According to r²SCAN, Ca3Ni4Si4 (#217) (remark: metallic, and in good metals electrons carry most of the heat) has a Wiedemann–Franz estimate of κ_e at T = 300 K of 20 W/(m K), a bulk/shear modulus ratio of 1.90, a longitudinal sound velocity v_L of 6.46 km s⁻¹, a v_t of 3.59 km s⁻¹, an average sound velocity of 4.00 km s⁻¹, a T_D of 467 K and a minimum lattice thermal conductivity of 1.2 W/(m K). According to r²SCAN, AgAl2Hf2Ni3 (#156) has a mean atoms-in-molecules (AIM) basin volume for Hf of 13.9 Å^3, a mean atoms-in-molecules (AIM) basin volume for Ni of 18.4 Å^3, a mean atoms-in-molecules (AIM) basin volume for Ag of 21.6 Å^3 and a mean atoms-in-molecules (AIM) basin volume for Al of 8.4 Å^3. According to r²SCAN+U, Li4MnNi3O16P4 (#6) has a volume per atom of 10.1 Å3/atom. At the r²SCAN+rVV10 level, CuTe3TlU (#63) shows an E_f of -0.66 eV per atom. According to r²SCAN, Au2PtSc (#119) has a Drude plasma energy ħΩ_p of 4.73 eV, a v_F,rms of 7.16 ×10⁵ m/s, a resistivity–mean free path product (ρλ) of 16.4 ×10⁻¹⁶ Ω m², a smallest principal plasma frequency of 4.37 eV, a highest plasma frequency ω_p in any direction of 5.38 eV and a figure of merit ρλ along the optimal transport axis of 12.4 ×10⁻¹⁶ Ω m². At the r²SCAN level, AsSc2Zn (#38) shows a Sc-3d N(E_F) per eV per Sc atom of 1.01, a Zn-3d N(E_F) per eV per Zn atom of 0.018, an As-4s N(E_F) per eV per As atom of 0.004 and an As-4p N(E_F) per eV per As atom of 0.054. According to r²SCAN, MoRu3 (#25) has a reflectance at 450 nm of 69 %, a reflectance at 550 nm of 66 %, a reflectance at 633 nm of 66 % and a reflectance at 650 nm of 66 %. According to r²SCAN, CuO4PtRb2 (#38) has a net magnetic moment μ of 0.00 Bohr magnetons per atom. At the r²SCAN+rVV10 level, BiS2Ti (#156) shows a volume per atom of 21.1 Å3/atom. According to r²SCAN+U shifted to the HSE06 gap, rhombohedral La2NiMnO6 (R-3) has a refractive index at 589 nm (E ⊥ c) of 2.55 and an index of refraction for c-polarized light (589 nm) of 2.50. At the r²SCAN level, Ba2NiPt6Si (#166) shows a Drude plasma energy ħΩ_p of 2.54 eV, a v_F,rms of 3.71 ×10⁵ m/s, a resistivity–mean free path product (ρλ) of 30.8 ×10⁻¹⁶ Ω m², a smallest principal plasma frequency of 1.11 eV, a highest plasma frequency ω_p in any direction of 3.01 eV and a figure of merit ρλ along the optimal transport axis of 22.8 ×10⁻¹⁶ Ω m². At the r²SCAN level, Ca16Mg3Sn13 (Amm2) shows a number of electrons in occupied 5s states per Sn atom of 1.7, a tin 5s band centre (filled states only, Fermi level at zero) of -6.80 eV, a number of electrons in occupied 5p states per Sn atom of 4.0 and a tin 5p band centre (filled states only, Fermi level at zero) of -1.47 eV. At the r²SCAN level, BeCaF5K (#15) shows a convex hull distance ΔE_hull of 64 meV/atom, a cohesive energy per atom of 5.04 eV per atom and a mass density of 2.51 g/cc. At the HSE06 level, BrEuO3Se (#62) shows a calculated E_g (direct) of 2.26 eV. According to r²SCAN, Bi2MgO6Zr (#146) has a size of the Zr NMR quadrupolar coupling C_Q of 27.1 MHz and a maximum zirconium nuclear quadrupole resonance (NQR) frequency of 8.14 MHz. At the HSE06 level, CaAg2Te2 (P-3m1) shows a calculated E_gap of 1.83 eV.